Computed values

crystal & space group & system & functional & remark & electron affinity [eV] & experiment \\
\hline
Sn₂MgO₃ & Cmc2₁, No. 36 & isolated sheet, 2 layers & r²SCAN+D3(BJ) & - & 3.76 & - \\
GaAlN2 & R-3m & (11-20) surface, 7.3 Å film & DFT-LDA & - & 4.73 & - \\
BTaO₄(110) surface & I4₁/amd, No. 141 & 6.6 Å film & GGA-PBE & - & 4.69 & - \\
Al₃P₂As(100) surface & Imm2, No. 44 & 5.8 Å film & DFT-LDA & - & 5.36 & - \\
LiSiNO(100) surface & Pca2₁, No. 29 & 5.2 Å film & HSE06@PBE & - & 2.01 & - \\
HfO2 & - & (001) film, about 10 Å thick & HSE06@PBE & - & 1.64 & - \\
AgNO₂ (silver nitrite) & Imm2, No. 44 & isolated sheet, 2 layers & optB86b-vdW & - & 5.55 & - \\
α-sodium metavanadate(001) surface & - & 5.5 Å film & GGA-PBEsol & - & 4.11 & - \\
InP (indium phosphide) & - & (110) slab, about 10 Å thick, with As for the outermost P & HSE06@PBE & - & 3.75 & - \\
Sn₃SiS₈ & C2/m, No. 12 & isolated sheet, 2 layers & HSE06@PBE & - & 5.13 & - \\
ZrO2 & Pca21 & (010) surface, 5.1 Å film & r²SCAN & - & 3.67 & ZrO2 (phase not stated): electron affinity 2.07 eV \\
Rb₂ClBr(110) surface & P4/mmm, No. 123 & 8.7 Å film & r²SCAN & - & 1.03 & - \\
TiHf₃S₈ & P2/m, No. 10 & isolated sheet, 2 layers & rev-vdW-DF2 & - & 5.69 & - \\
Cd₄SSeTe₂(010) surface & Cm, No. 8 & 11.0 Å film & GGA-PBEsol & - & 4.25 & - \\
Ga2PSb & - & (11-20) film, about 8 Å thick & GGA-PBE & - & 3.87 & - \\
BiSbSeTe₂ & R3m, No. 160 & isolated sheet, 3 layers & PBE0@PBE & doubtful & 4.16 & - \\